Computed values

monoclinic HfO2 (space group P21/c), interstitial Au, net spin 0 μB at charge +1 and 1 μB at charge 0 | HISS (remark: one charge is never the lowest (negative U); the host also self-traps holes; such values missed their lab check) | vertical emission energy if radiative (hole capture at charge 0) 3.57 eV | vertical photoionization energy (hole release from charge +1) 6.12 eV